DFT results

r²SCAN+D3(BJ) run on Zr8Rh in #139 finished: V/N = 21.2 Å³/atom
r²SCAN+D3(BJ) run on C18H8Se4 in #14, with the lattice vectors of C18H8S4 finished: effective mass of electrons = 2.50 m₀